Simulation summary

* NbBr2I2 [Immm], Se_Br, 1 out of 12: LDA (remark: doubtful) calculated largest energy gap near the Fermi level 0.291 eV
* Ca4YSe5 [I4/m]: SevenNet-0 (machine-learned potential) formation energy -2.01 eV atom⁻¹
* Mg3La4Sc(110) slab [P4/mmm], 13.7 Å slab: HSE12s electronic DOS in a window of about ±0.2 eV centered on the Fermi energy 1.056 states/eV per atom
* LuAg5 [C2/m]: AM05 electronic DOS in a window of about ±0.4 eV centered on the Fermi energy 0.405 states/eV per atom
* Mn2RhSe4 [P1], V_Se[0] (next to 4 Mn and 1 Rh), 35-atom host supercell: HSE06 net μ_spin per cell 2.998 μ_B, largest on-site spin moment 4.497 μ_B
* MgZrRhIn [F-43m], Ta_Zr, 1 out of 16: SOGGA (remark: doubtful: it includes the strain energy of another functional's geometry) ΔE_sub 1.47 eV
* Zn5CdSnO8 [Immm]: PBEsol (remark: doubtful: the cell and its end members may not have kept one structure) mixing energy relative to Cd6SnO8 and Zn6SnO8 in the Fm-3m structure 24.93 meV atom⁻¹
* Sc4RhAu2Ag(11-20) slab [R-3m], 11.8 Å slab: PBEsol electronic DOS in a window of about ±0.2 eV centered on the Fermi energy 0.781 states/eV per atom
* CaMn2NP, thin (100)-oriented layer, thickness t ≈ 7 Å (ordered-cell indices), Zn substitution at the outermost Mn sites: r2SCAN (remark: doubtful) workfunction 4.06 eV
* Ba3Au2In7 [R-3m]: HSE06 (remark: doubtful: it includes the strain energy of another functional's geometry) formation energy -0.50 eV atom⁻¹
* K2TeSe3 [P2_1/c], As_Se (site 3 of 3), 1 out of 12: TASK (remark: doubtful) net μ_spin per cell 0.500 μ_B, largest on-site spin moment 0.164 μ_B
* W4Mo3 [C2/m], V_W[0] (site 1 of 2), 28-atom simulation cell, Mo-rich chemical potentials: HSE06 (remark: doubtful: it includes the strain energy of another functional's geometry) E_form 4.21 eV
* SrLa2 [I4/mmm]: AM05 min. optical phonon freq. at Γ (imag. as negative) 64.31 1/cm
* Ba2AuP(110) slab [Fm-3m], 13.8 Å slab: MS1 electron affinity 2.25 eV
* Zr5Sb3As [P63/mcm], In substituting for Sb, 1 in 12: PBEsol ΔE_sub 0.45 eV
* YbPt3 [Pm-3m]: PBEsol formation energy -0.75 eV atom⁻¹
* Cs2LiRhCl6 [P-3m1], O_i[0], 30-atom host supercell: HSE06 largest host-atom relaxation distance 0.935 Å
* La2Pd4InGe3 [P-4m2], neutral Pd-on-Ge antisite (4-fold site), 30-atom cell, from the pure elements: PBEsol E_form 0.41 eV
* CrMoF6 [R-3]: LDA calculated largest energy gap near the Fermi level 0.714 eV, calculated highest occupied to lowest unoccupied eigenvalue gap 0.714 eV
* Au2CuSn3 [P312]: SCAN+rVV10 electronic DOS in a window of about ±0.4 eV centered on the Fermi energy 0.358 states/eV per atom
* TiTaW2(110) slab [F-43m], 9.0 Å slab: AM05 (remark: doubtful: it includes the strain energy of another functional's geometry) surface energy 2.97 J/m²
* CdCl2 [R-3m], sheet, 2 layers: r2SCAN electron affinity 3.90 eV
* fluorite-type PtSn2, Lu_Sn, 1 out of 16: TM electronic DOS in a window of about ±0.4 eV centered on the Fermi energy 0.358 states/eV per atom
* Zn3Cd3SnGe5As12 [P1]: r2SCAN average distance from Sn to its 4 nearest neighbors 2.606 Å
* CaPd2Au4(101) slab [I4/mmm], 4.2 Å slab: r2SCAN (remark: doubtful) electronic DOS in a window of about ±0.2 eV centered on the Fermi energy 0.390 states/eV per atom
* berndtite (SnS2) [P-3m1]: LDA (VWN) calculated electronic band gap 1.28 eV [expt.: band gap 2.17 eV]
* PdCuTe4 [P2/m], Se_Te (next to 1 Cu and 2 Pd), 1 out of 32: HSE06 electronic DOS in a window of about ±0.4 eV centered on the Fermi energy 0.414 states/eV per atom
* BaMgGa4 [P6/mmm]: SOGGA11 average volume per atom 24.8 Å^3/atom
* LaZnF5 [C2/c], neutral Cu interstitial, 28-atom cell: r²SCAN+D3(BJ) calculated largest energy gap near the Fermi level 1.532 eV, calculated highest occupied to lowest unoccupied eigenvalue gap 0.813 eV
* Ca6Pd2Ge [P31m], Ag_Pd, 1 out of 6: PBEsol ΔE_sub 0.69 eV
* RuCoNi2(11-20) slab [R-3m], 6.3 Å slab: PBEsol workfunction 4.60 eV
* Y4Ru3Rh [P4/mmm], neutral Rh vacancy, 32-atom cell: HSEsol electronic DOS in a window of about ±0.4 eV centered on the Fermi energy 0.477 states/eV per atom